Simulation summary

As$_{Hf}$ in monoclinic hafnia (spin state with total moment 0 μB for defect charge +1 and 1 μB for defect charge 0) was studied in HSE (remark: one charge is never the lowest (negative U); such values missed their lab check), where its relaxation energy in charge state +1, from the equilibrium geometry of charge state 0 equals 2.04 eV, its Huang–Rhys factor in charge state +1, starting from the geometry of charge state 0 equals 50, its effective phonon energy at charge +1, +1/0 configuration coordinate equals 37 meV, its relaxation energy in charge state 0, from the equilibrium geometry of charge state +1 equals 2.18 eV, its Huang–Rhys factor in charge state 0, starting from the geometry of charge state +1 equals 74 and its effective phonon energy at charge 0, +1/0 configuration coordinate equals 27 meV.

Within r2SCAN+rVV10, a surface Ti atom (bonded to 2 H and 8 Si, and to Si of the adsorbate; 0.1 Å above the adsorbate-free surface's top heavy atom) beside reacted trisilylamine (split into H8NSi3 (on Si and Ti) and H (on Si and Ti)) on pristine (001) facet of C54-type TiSi$_2$ (surface concentration Γ = 0.64 nm⁻²) (remark: the thin slab distorts; the surface is metastable, as it has a lower form; other products may be lower) is found to have a minimum Ti–H bond length of 1.94 angstrom, a longest Ti–H bond of 2.00 angstrom, a minimum Ti–Si bond length of 2.56 angstrom, a longest Ti–Si bond of 2.92 angstrom and a Ti–Si bond length to the adsorbate of 2.72 angstrom.

Within HSE06 on r2SCAN geometries, an In atom (bonded to 4 O; 2.52 Å from the defect) at interstitial H (charge -1; as H on metal; nearest metals Ga at 1.5 Å, Zn at 2.5 Å, In at 2.5 Å, Ga at 3.0 Å and Zn at 3.4 Å) in amorphous oxide with a metal composition of In:Ga:Zn = 1:3:2 (remark: such values missed their lab check, which had only other elements; a learned potential made the glass; usually not the lowest form at this charge) is found to have a ¹¹⁵In nuclear quadrupole coupling constant (C_Q) of 245 MHz.

An ordered monolayer of the alkene C6H12 (Si-H* + R-CH=CH2 → Si-CH2CH2R*, R = butyl) on H/Si(111) (1 ML, on-top sites) (coverage 3.91 molecules nm⁻², 2 per surface cell) was studied in r2SCAN+rVV10 on rev-vdW-DF2 geometries (remark: this kind of calculation missed its lab check; such changes were mostly too negative), where its ΔWF upon coating (vacuum-level offset, band bending not included) equals -0.73 eV.

Within HSE06 on r2SCAN geometries, an O atom (bonded to 1 In, 1 Ga and 2 Zn at 1.87 to 2.32 Å) in InGaZnO$_4$ (amorphous, quench rate = 3 K/ps) (defect-free, melt-quenched sample 1) (remark: such values missed their lab check; a learned potential made the glass) is found to have a NQCC C_Q for ¹⁷O of -2.38 MHz.

the N$_2$H$_4$ + O → NH$_2$NH + OH reaction with all species adsorbed on Mo(110) was studied in harmonic transition-state theory on rev-vdW-DF2 (remark: this method missed its lab check on barriers; the barrier may be too low, as DFT didn't follow the whole path), where its log10 k$_{fwd}$ (s⁻¹ per site, unit coverages) at 200 °C equals 6.7, its log10 k$_{fwd}$ (s⁻¹ per site, unit coverages) at 300 °C equals 7.7, its log10 k$_{fwd}$ (s⁻¹ per site, unit coverages) at 400 °C equals 8.5 and its common logarithm of the rate constant of the back reaction in s⁻¹ per site, at 300 °C and unit coverages equals 6.6.

Within HSE, interstitial H near the Si(001)/Si$_4$O$_5$N$_2$ interface (0.9 Å into the Si from interface 2, bonded to 1 N at charge +1, bonded to 1 Si at charge -1) (remark: one site in one model; a metastable level; its depth differs with its charge; this method missed its lab check) is found to have a 0/-1 CTL with respect to the VBM of Si of 0.67 eV, a trap depth below the Si conduction band, 0/-1 transition of 0.46 eV, a (0/-1) charge transition level above the a-Si$_4$O$_5$N$_2$ VBM of 2.88 eV and a separation between the amorphous Si$_4$O$_5$N$_2$ conduction-band edge and the 0/-1 trap level, E$_C$ − E$_t$ of 3.13 eV.

Within GGA-PBEsol, wurtzite-structure AlN containing 4.17 at.% magnesium and 4.17 at.% tin relative to total cations (zero stress, one Al$_{44}$Mg$_2$Sn$_2$N$_{48}$ special quasirandom structure (SQS)) is found to have a longitudinal bulk acoustic wave velocity along the c axis, open circuit of 10.26 km s⁻¹.